Q: What does r2SCAN give for cobalt aluminide (space group P6/mmm)?
A: The net magnetic moment is 0.68 μB per atom.

Q: What does optB86b-vdW+SOC give for La₂FeAlO₆ (space group I4/m) ((001) in-plane biaxial strain of +3%) (remark: not the ground state)?
A: The net magnetic moment is 0.50 μB per atom.

Task: estimate the HSE06 result for Cu2MnSiSe4 (space group I-42m) (on the lattice of Cu2CdSiSe4).
Answer: net magnetic moment 0.62 μB per atom

Task: estimate the PBEsol result for CrFeCoGaC (space group Pmmm).
Answer: net magnetic moment 0.53 μB per atom

Q: What does PBEsol give for LiRuF₆ (space group P312)?
A: The net magnetic moment is 0.38 μB per atom.

Q: What does MS1 give for VIr (space group Pm3̄m)?
A: The net magnetic moment is 0.84 μB per atom.

Q: What does LDA give for ordered MgMnSn₀.₇₅Ge₀.₂₅ (space group I4mm)?
A: The net magnetic moment is 1.05 μB per atom.

Q: What does AM05 give for MgMnPt2 (space group Pmmm) (+2.25% uniaxial strain along [110], other dimensions held)?
A: The net magnetic moment is 0.00 μB per atom.

Task: estimate the PBEsol+SOC result for Mg₂Co₃Ga (space group R3̄m) ((0001) in-plane biaxial strain of +2%).
Answer: net magnetic moment 0.62 μB per atom

Task: estimate the LDA result for Cr₃Co₄Zn (space group R3̄m).
Answer: net magnetic moment 1.00 μB per atom

Q: What does r2SCAN give for Gd₂La₂ON₃ (space group Pm)?
A: The net magnetic moment is 1.76 μB per atom.

Q: What does mBEEF give for BaIrSnO₆ (space group P312) (remark: not the ground state)?
A: The net magnetic moment is 0.33 μB per atom.